α-cristobalite SiO2(101) with 4.9 single silanols per nm², band of the O-H stretch of hydrogen-bonded OH bonded to Hf and Si (one mode per cell) at the reacting site before the step O-HfCl3* + H2 → O-HfHCl2* + HCl (earlier: HfCl4 binds at O-H and loses Cl as HCl), 1.6 nm² cell / rev-vdW-DF2 (remark: not checked against measurements) / infrared intensity (per cell, field normal to the surface) 0.7 km/mol
Ge(100)-(2×1) with the dangling bond of each dimer atom saturated by H, band of the rock of CH3 bonded to N (the 2nd highest in wavenumber of 3 such; 3 modes per cell) at the reacting site after the step Ge-H* + Hf(NMe2)4 → Ge-Hf(NMe2)3* + HNMe2, supercell cross-section 1.3 nm² / r²SCAN+rVV10 (remark: not checked against measurements; the product may have lower forms) / infrared intensity (per cell, field normal to the surface) 5.2 km/mol
Ru(0001) (clean), band of the skeletal bend at C bonded to O and W (mixed with the skeletal bend at C bonded to O, two Ru and W; skeletal bend at W bonded to five C and four Ru; the lower in wavenumber of 2 such; 2 modes per cell) at the reacting site after the step W(CO)6 → W(CO)5* + CO*, supercell cross-section 1.0 nm² / r²SCAN+rVV10 (remark: not checked against measurements; the product may have lower forms) / infrared intensity (per cell, field normal to the surface) 0.5 km/mol
amorphous InGaZnO₄ surface with 6.9 OH groups per nm², band of the O-H stretch of hydrogen-bonded OH bonded to two Zn (one mode per cell) at the reacting site after the step O-H* + AlMe3 → O-AlMe2* + CH4, supercell cross-section 1.2 nm² / GGA-PBEsol (remark: not checked against measurements; one small patch, and a learned potential made the glass; the product may have lower forms) / infrared intensity (per cell, field normal to the surface) 23 km/mol
Si(100)-(2×1) with 0.5 ML OH and 0.5 ML H (one of each on every dimer, OH all on one side of the row), band of the antisymmetric Mo-O stretch of O bonded to Mo (one mode per cell) at the reacting site before the step O-H* + O-MoO2Cl* → (O)2MoO2* + HCl (earlier: MoO2Cl2 binds at O-H and loses Cl as HCl), supercell cross-section 1.2 nm² / GGA-PBEsol (remark: not checked against measurements; another conformer than in r2SCAN+rVV10; rough, from few k-points) / infrared intensity (per cell, summed over both in-plane directions) 260 km/mol
hydroxylated (1̄11) face of monoclinic-phase ZrO₂ with bridge-bonded OH at an areal density of 4.5 nm⁻², band of the O-H stretch of OH bonded to Hf and two Zr (one mode per cell) at the reacting site after the step O-HfCl3* + H2O → O-HfCl2(OH)* + HCl (earlier: HfCl4 binds at O-H and loses Cl as HCl), supercell cross-section 1.3 nm² / GGA-PBEsol (remark: not checked against measurements; the product may have lower forms; rough, from few k-points) / infrared intensity (per cell, summed over both in-plane directions) 10 km/mol
Mo(110) (clean), band of the rock of CH3 bonded to two Mo and Pt (2 modes per cell) at the reacting site after the step Pt(MeCp)Me3 → Pt(MeCp)Me2* + Me*, supercell cross-section 1.1 nm² / r²SCAN+rVV10 (remark: not checked against measurements; other bonds also changed, which the equation doesn't show; the product may have lower forms) / infrared intensity (per cell, field normal to the surface) 0.2 km/mol
OH-covered monoclinic HfO₂(1̄11) (2.3 terminal OH nm⁻², 2.3 bridging OH nm⁻²), band of the skeletal bend at S bonded to C and three O (the lower in wavenumber of 2 such; 2 modes per cell) at the reacting site after the step OH* + MeSO3H → O3SMe* + H2O, supercell cross-section 1.3 nm² / r²SCAN+rVV10 (remark: not checked against measurements; the product may have lower forms) / infrared intensity (per cell, field normal to the surface) 2.1 km/mol
bare (0001) surface of α-Al₂O₃, band of the antisymmetric N-C stretch of CH3 bonded to N (one mode per cell) at the reacting site after the step SiMe3(NMe2) → SiMe3* + NMe2*, supercell cross-section 1.4 nm² / rev-vdW-DF2 (remark: not checked against measurements; other bonds also changed, which the equation doesn't show; the product may have lower forms) / infrared intensity (per cell, field normal to the surface) 0.0 km/mol
β-Si3N4(0001) with 6.0 NH2 and 6.0 NH per nm², band of the symmetric Hf-N stretch of NH2 bonded to Hf (one mode per cell) at the reacting site after the step N-Hf(NH2)(NEtMe)2* + NH3 → N-Hf(NH2)2(NEtMe)* + HNEtMe (earlier: Hf(NEtMe)4 binds at N-H and loses NEtMe as HNEtMe, then NH3 replaces the grafted group's NEtMe with NH2, releasing HNEtMe), 1.5 nm² cell / rev-vdW-DF2 (remark: not checked against measurements; the product may have lower forms; less sure, as it couples to atoms that were held) / infrared intensity (per cell, field normal to the surface) 11 km/mol
(101̄0) face of GaN whose topmost Ga atoms each carry one NH₂ and whose topmost N atoms each carry one H, band of the Ga-N stretch of NH2 bonded to Ga (mixed with the antisymmetric Ga-N stretch of NH bonded to three Ga; 6 modes per cell), supercell cross-section 1.0 nm² / GGA-PBEsol (remark: not checked against measurements; rough, from few k-points) / infrared intensity (per cell, summed over both in-plane directions) 960 km/mol
bare Ir(111), band of the symmetric Ga-C stretch of CH3 bonded to Ga (one mode per cell) at the reacting site after the step GaMe3 → GaMe2* + Me*, 1.0 nm² cell / GGA-PBEsol (remark: not checked against measurements; the product may have lower forms) / infrared intensity (per cell, field normal to the surface) 2.4 km/mol
hydroxylated (0001) face of wurtzite-phase ZnO with bridging OH at an areal density of 5.6 nm⁻², band of the Zn-O stretch of OH bonded to Zn (one mode per cell) at the reacting site after the step O-H* + HfCl4 → O-HfCl3* + HCl, supercell cross-section 1.1 nm² / r²SCAN+rVV10 (remark: not checked against measurements; the slab has an unscreened polarization field; the product may have lower forms) / infrared intensity (per cell, field normal to the surface) 6.7 km/mol
AlN(10-10), with one NH2 on each top Al and one H on each top N, band of the Al-N stretch of NH2 bonded to Al (mixed with the motion of the slab's own bonds; the lower in wavenumber of 2 such; 5 modes per cell) at the reacting site before the step N-H* + HfCl4 → N-HfCl3* + HCl, 0.9 nm² cell / HSE06-D3(BJ) (remark: not checked against measurements; this method's intensities are noisy here, and weak ones by twofold or more) / infrared intensity (per cell, field normal to the surface) 0.0 km/mol